{"formula": "(11-20)-oriented R8 Ge surface", "case": "slab thickness 7.5 Å, H-passivated", "xc": "LDA", "remark": "doubtful: it includes the strain energy of another functional's geometry", "surface formation energy with respect to the bulk and H2 molecules [J/m²]": 0.149}
{"formula": "3C-SiC", "sg": "F-43m", "case": "(110) surface, 9.2 Å film, hydrogen-capped", "xc": "PBEsol", "surface formation energy with respect to the bulk and H2 molecules [J/m²]": -0.059}
{"formula": "(001)-oriented monoclinic SiGe surface", "sg": "C2/c", "case": "slab thickness 4.8 Å, H-passivated", "xc": "PET-OMAD-S (machine-learned potential)", "surface formation energy with respect to the bulk and H2 molecules [J/m²]": 0.205}